Ru2P2SeS (P21) by PET-OMAD-S (machine-learned potential) → cell volume per atom 15.4 Å³ per atom